{"formula": "P21/c ZrO2 with 3.12% of the cations replaced by Zn, charge-balanced by O vacancies at 1.56% site concentration", "case": "clamped to the polar phase's (001) plane at 0% biaxial strain, in its own lowest orientation, one quasi-random Zr31ZnO63 cell", "xc": "GGA-PBEsol", "remark": "not checked against measurements", "shortest lattice parameter of the pseudocubic cell [Å]": 5.049, "length of the middle pseudocubic axis [Å]": 5.251, "longest pseudocubic lattice constant [Å]": 5.287}
{"formula": "AlRu", "sg": "Pm-3m", "case": "freestanding [100]-oriented nanowire, 0.82 nm in diameter,, 12 atoms per repeat, as Al6Ru6, 300 K, current along the wire", "xc": "PBEsol on rescaled r²SCAN geometries", "remark": "not checked against measurements; functionals differ widely on its moments", "Sharvin conductance [G₀]": 8.15, "area-specific ballistic conductance G_bal/A [×10¹⁵ S/m²]": 1.19, "ballistic conductance per unit area relative to bulk": 0.928, "bulk-normalized conductivity (CRTA, same τ as bulk)": 0.738, "ratio of majority-spin to total ballistic conductance [%]": 52}
{"formula": "Co_3 cluster on NH2/H-terminated Si(100)-(2×1) (one NH2 and one H per dimer, all NH2 on the same side of the dimer row)", "case": "lowest form found, including any reaction with the surface", "xc": "GGA-PBEsol", "remark": "the same calculation in r2SCAN+rVV10 missed its lab check; an atom lies within the surface; may include a change of the surface itself; it reacts with the surface, and a lower structure may well be missing", "per-atom dissociation energy of the supported cluster into isolated adatoms [eV]": 0.01}
{"formula": "aqueous cleavage of the Si-C bond of Si(OH)3-CH2SiH3 (a cluster model of SiC or SiCO) by two HF", "case": "3 further explicit waters, etchant at 1 mol/L, its parts already together, an alternative to the lowest path found, dissociative path", "xc": "ωB97M-V/SMD//B3LYP-D4", "remark": "this method missed its lab check; rough, as a constrained structure stands in for a saddle", "ΔG‡ at 25 °C (maximum rise in G from the reactants or any prior minimum) [kJ/mol]": 168.9}
{"formula": "methylated a-SiO2 representing SiOCH, with surface densities of 2.8 nm⁻² for Si-CH3 and 1.4 nm⁻² for OH", "case": "PH3 adsorbed, 1.45 nm² cell, gas at 10 Pa", "xc": "transition-state theory on r²SCAN+rVV10", "remark": "not checked against measurements; one patch of a glass that a learned potential made; the slab may have a lower form", "lg θ_eq for molecular adsorption at 250 °C, with no reactions considered": -7.0}
{"formula": "free-standing (110)-cut slab of CaF₂-type CeO2 (Fm-3m) containing 9 cation planes", "case": "bare", "xc": "one-shot HSE06 on r²SCAN+rVV10 orbitals and geometries", "remark": "not checked against measurements; one-shot gaps come out too wide in this compound; the k-mesh can miss a band edge", "average electron affinity (EA) of the top and bottom surfaces [eV]": 1.60, "calculated bandgap (counting any surface states) [eV]": 4.06}
{"formula": "the reaction dmap* → CH3CHCH2N(CH3)CH3* + O* on Ni/Si-terminated NiSi(111)", "case": "dmap: 1-dimethylamino-2-propoxide", "xc": "r²SCAN+rVV10//rev-vdW-DF2", "remark": "not checked against measurements", "reaction energy with each species adsorbed separately [eV]": -1.32}
{"formula": "polar o-phase (Pca21) HfO2 (100) film with 6 layers of metal ions and vacuum on both sides", "case": "polar axis c, with 2 H2O taken up on each face per 25 Å² cell", "xc": "r²SCAN on r²SCAN+rVV10 geometries", "remark": "not checked against measurements; sensitive to the arrangement of H", "magnitude of the vacuum-level offset between the two faces [eV]": 0.01}
{"formula": "amorphous In-Zn oxide (In:Zn = 2:1)", "case": "O atom (bonded to 3 In and 1 Zn; to 2 In and 2 Zn without the defect; 2.85 Å from the defect) at an O vacancy holding two H (charge 0; as two H on metals; the missing O was bonded to 2 In and 2 Zn; nearest metals In at 2.1 Å, Zn at 2.2 Å, Zn at 2.3 Å, In at 2.3 Å and Zn at 3.3 Å)", "xc": "r²SCAN", "remark": "not checked against measurements; a learned potential made the glass; with the core hole its sign may differ", "initial-state O 1s core-level binding energy shift relative to the O average in the defect-free film [eV]": -0.26, "defect-induced initial-state shift in the O 1s binding energy of the same atom [eV]": 0.08}
{"formula": "the reaction Ir(CH3C(O)CC(CH3)O)(acac)2* → Ir(acac)2* + CH3C(O)CC(CH3)O* on Ir(211)", "case": "acac: acetylacetonate", "xc": "harmonic transition-state theory on optB88-vdW//rev-vdW-DF2", "remark": "the same calculation in rev-vdW-DF2 missed its lab check on barriers; the barrier may be too low, as DFT didn't follow the whole path", "base-10 logarithm of the forward reaction rate constant in s⁻¹ at 200 °C": 9.0, "base-10 logarithm of the forward reaction rate constant in s⁻¹ at 300 °C": 9.7, "base-10 logarithm of the forward reaction rate constant in s⁻¹ at 400 °C": 10.2, "log10 of the reverse rate constant in s⁻¹ at 300 °C, per site at unit coverages": -8.3}
{"formula": "beta-N4Si3", "case": "vacancy on the N sublattice paired with a substitutional C impurity at the Si site, charge +3, Cs symmetry, local vibrational mode: the highest of 2, mainly a stretch of N-C", "xc": "HSE06 at r²SCAN's lattice", "harm. freq. [1/cm]": 1320}
{"formula": "gas-phase dissociation GaMe2(NiPr2)⁻ → GaMe(NiPr2) + CH3⁻", "xc": "ωB97M-V//ωB97X-D3(BJ)", "remark": "not checked against measurements; the ion is at best metastable", "dissociation energy at 0 K [eV]": 3.01}
{"formula": "Si3N4 on the polar faces of Al0.25Ga0.75N", "case": "Si atom (bonded to 3 N at 1.86 to 2.04 Å; 0.0 Å from the defect's centre; 1.0 Å into the amorphous Si3N4 from the interface at the N face (000-1) of Al0.25Ga0.75N) at a Si dangling bond (backed by three N) (charge -1; 1.0 Å into the amorphous Si3N4 from the interface at the N face (000-1) of Al0.25Ga0.75N) in a stack", "xc": "PBEsol ΔSCF on HSE06 geometries", "remark": "atoms' shifts narrowly missed their lab check; one small model of the interface; the frozen core made Si's shifts 12% too large in test molecules", "ΔBE(Si 2p) vs. the interior mean of defect-free amorphous Si3N4 [eV]": -1.69, "initial-state Si 2p CLS vs. the mean line of the defect-free a-Si3N4 interior [eV]": -1.35, "core-hole screening part of the silicon 2p XPS peak shift from the mean position inside the defect-free amorphous Si3N4 layer [eV]": -0.34}
{"formula": "Si27C18O45H54 model of organosilicate glass (SiCOH) with a methyl-to-silicon ratio of 2:3", "case": "reaction Si-O + NH3 → Si-NH2 + H-O of one molecule with one Si-O bond, at one 1.63 Å bond picked for a low product, with the attacked Si bonded to 3 O and 1 C, and the leaving O to 2 Si at an angle of 138° to the bond, in the product", "xc": "r²SCAN+rVV10", "remark": "the glass is a bond-switching model", "distance of the departing oxygen atom from the attacked silicon atom [Å]": 3.53, "internuclear distance r between the attacked silicon and the nitrogen of the attacking molecule [Å]": 1.73, "distance between the N of the molecule and the transferred H [Å]": 1.79, "interatomic distance between the departing O and the migrating H [Å]": 0.99}
{"formula": "Si0.5Ge0.5(100), with OH on each dimer's Si and H on its Ge, on alternate sides of the row", "case": "reaction Ge-H* + aniline → Ge-NHPh* + H2, 1.22 nm² cell", "xc": "ωB97M-V//r²SCAN+rVV10", "remark": "not checked against measurements; one random arrangement of the alloy", "reaction energy to the adsorbed products, relative to the separated reactants [eV]": -0.37, "E(separated products) − E(separated reactants) [eV]": -0.26, "byproduct desorption energy, E_des [eV]": 0.12}
{"formula": "added K atom in a-Ta2O5", "case": "charge +1, Fermi level at mid-gap, mean over cells' lowest sites", "xc": "HSE06 on r²SCAN geometries", "remark": "not checked against measurements; a learned potential made the glass", "E_sol (ref. free K atom) [eV]": -4.05}
{"formula": "precursor complex in the gas-phase ligand metathesis of RuCl2(CO)3 with Si2H6 giving RuHCl(CO)3 and SiH3SiH2Cl", "case": "singlet", "xc": "ωB97M-V//ωB97X-D3(BJ)", "remark": "not checked against measurements", "298 K enthalpy referenced to the isolated reactants [kJ/mol]": -84.1}
{"formula": "bare TiN(100)", "case": "reaction Mo(NtBu)2(NMe2)2 → Mo(NtBu)2(NMe2)* + NMe2* (Mo(NtBu)2(NMe2)2 = bis(tert-butylimido)bis(dimethylamido)molybdenum) at a full inhibitor layer of butanal (bound by butanal → C4H7O* + ½ H2; 5.6 per nm²), 1.78 nm² cell", "xc": "rev-vdW-DF2//r²SCAN+rVV10", "remark": "not checked against measurements; from a constrained structure, not a true saddle; the inhibitors move aside, over an unknown barrier", "transition-state energy referenced to the reactants at infinite separation [eV]": 4.30, "ΔE_TS = E_TS(with inhibitor) − E_TS(without inhibitor), best site on each surface [eV]": 6.48}
{"formula": "bare GaAs(110)", "case": "C atom (bonded to 2 H, C and S) of intact adsorbed EtSH, coverage 0.74 per nm²", "xc": "r²SCAN ΔSCF on r²SCAN+rVV10 geometries", "remark": "not checked against measurements", "initial-state part of the C 1s shift (relative to C bonded to 2 H, C and S in gaseous EtSH) [eV]": 1.13}
{"formula": "Al3Sc", "sg": "Pm-3m", "case": "migration of the O interstitial", "xc": "RPBE on rescaled r²SCAN geometries", "remark": "not checked against measurements", "migration barrier for 3D diffusion without ZPE correction [eV]": 0.53, "energy barrier to diffusion in 3D with zero-point vibrational energy from r2SCAN [eV]": 0.49}
{"formula": "single-layer ZrSe2 stacked on polar single-layer In2S3 with the α-In2Se3 structure", "case": "1×1 on 1×1 cells, the polar layer strained to fit, the polar layer's dipole towards ZrSe2, which lies on its fourfold side", "xc": "HSE06 on r²SCAN+rVV10 geometries", "remark": "not checked against measurements", "valence band maximum of ZrSe2 relative to that of the polar layer [eV]": -0.288, "valence-band maximum (VBM) energy of ZrSe2 aligned to the vacuum beneath the polar layer [eV]": -7.922, "energy of the ZrSe2 conduction band bottom minus the vacuum energy under the polar layer [eV]": -6.734}
{"formula": "amorphous InGaZnO4 with 6.9 OH per nm²", "case": "reaction O-H* + O-SiH2(NHtBu)* → (O)2SiH2* + tBuNH2 (later ligand exchange; following O-H* + SiH2(NHtBu)2 → O-SiH2(NHtBu)* + tBuNH2; the grafted Si is bonded to one O of the surface), 1.16 nm² cell", "xc": "r²SCAN+rVV10", "remark": "this method missed its lab check on barriers; may be largely strain; one patch of a glass that a learned potential made; the saddle covers only part of the step", "E_a [eV]": 0.65, "activation energy of the reverse reaction starting from the adsorbed products [eV]": 0.07}
{"formula": "ZrP", "sg": "Fm-3m", "case": "r2SCAN structure", "xc": "GGA-PBEsol", "ρ₀λ product (constant mean free path approximation) [×10⁻¹⁶ Ω m²]": 9.62}
{"formula": "H adsorbed on clean diamond C(100)-2×1 with unbuckled dimers, 7.9 atoms/nm²", "case": "reaction 1/2 H2(g) → H(surface), 1.01 nm² cell", "xc": "rev-vdW-DF2//r²SCAN+rVV10", "remark": "r2SCAN+rVV10 missed its lab check on metals; r2SCAN+rVV10's magnetism here may be an artefact", "mean energy of reaction for building up this coverage from zero [eV]": -1.94, "mean reaction energy between 4.0 nm⁻² and this coverage [eV]": -1.93}